Simulation summary

According to GGA-PBEsol, Fr2SnCl4 [I4/mmm] has an enthalpy of formation of -1.61 eV per atom.
At the LDA level, Pb7STe6 [R-3m] shows an average volume per atom of 30.9 Å³/atom.
According to r²SCAN, BaCu2Al3 [P6/mmm] has a basal-plane ρe-ph at 300 K of 21.14 μΩ·cm, an e-ph resistivity at 300 K (I ∥ c) of 12.65 μΩ·cm, an electron-phonon coupling constant λ of 0.359 and an electron mean free path at 300 K of 9.628 nm.
At the r²SCAN level, BaSr3S4 [Cmmm] shows an enthalpy of formation of -2.46 eV per atom.
At the SevenNet-0 (machine-learned potential) level, Ta3Pd2 [I4/mmm] (biaxial ε∥ = -2%, (001) plane) shows an average volume per atom of 16.9 Å³/atom.
At the HSE06 level, In2GaP3 [Cmc21] shows a calculated band gap of 1.70 eV.
At the optPBE-vdW level, Ga3AlAs2Sb2 [P3m1] (biaxial ε∥ = -1%, (11-20) plane) shows a total energy per atom referenced to zero strain of 1.839 meV/atom and a direction-averaged in-plane stress σip (positive for tension) of -1.056 GPa.
According to r²SCAN, ZnMoO4 [P21/c] (biaxial ε∥ = -0.5%, (001) plane) (remark: doubtful: the cell may not be fully relaxed) has a c-axis length of 11.87 Å, a crystallographic density Dx of 2.391 g/cm^3 and an out-of-plane strain ε⊥ for the (001) orientation of 0.818 %. As measured, unstrained ZnMoO4 (P-1) has a density of 4.34 g/cm³.
At the r²SCAN level, HgZn3S2Te2 [R3m] (remark: without LO-TO splitting) shows a highest optical phonon frequency at Γ of 326 1/cm.
According to GGA-PBEsol, Ba3Lu2O6 [I4/mmm] has a B0 of 97 GPa.
At the LDA level, ScZrGe [P4/nmm] shows a N(E) within ~0.2 eV of EF of 0.805 states/eV per atom.
At the SevenNet-l3i5 (machine-learned potential) level, HgCd3S3Te [R3m] shows a lowest optical phonon frequency at Γ (imaginary shown as negative) of 21.34 1/cm.
According to HSE06, C15 HfV2 has a calculated band gap of 0.00 eV. Experimentally, it has a band gap of 0 eV (C15 Laves (MgCu2 type), a metal, no gap).
At the LDA level, InGaAlN3 [Cmc21] shows an enthalpy of formation of -0.89 eV per atom.
At the LDA level, BaAl2 [Fd-3m] shows an enthalpy of formation of -0.29 eV per atom.
According to GGA-PBEsol, Zn2AlBiO6 [R3] has an average volume per atom of 10.8 Å³/atom.
According to HSE06, Nb3CrC4 [Pm-3m] (biaxial ε∥ = +2%, (001) plane) has a calculated band gap of 0.00 eV.
According to HSE06, Ga2AlAs3 [I-4m2] has a calculated minimum direct energy gap of 1.774 eV.
According to HSE06, Sc2Mg [Cmcm] has a N(E) within ~0.2 eV of EF of 0.994 states/eV per atom.
According to optB88-vdW, BaSrH3Cl [C2/m] has a calculated minimum direct energy gap of 2.222 eV.
At the LDA level, 2H-WSe2 (applied [1-100]–[11-20] shear of +6.75%) shows a lowest optical phonon frequency at Γ (imaginary shown as negative) of 24.17 1/cm.
At the r²SCAN level, HgAl2 [Fm-3m] shows a length of lattice vector a of 6.249 Å, a crystallographic density Dx of 6.929 g/cm^3, an avg. NN distance rNN of 2.706 Å and an average nearest-neighbor distance around Hg (CN = 8) of 2.706 Å.
At the r2SCANh level, Ag2CdSiS2Se2 [Fmm2] shows a calculated minimum direct energy gap of 1.705 eV.
At the HSE06 level, YScC [P2/m] (+2.4% uniaxial strain along [010], other dimensions held) shows a lowest optical phonon frequency at Γ (imaginary shown as negative) of 116.7 1/cm.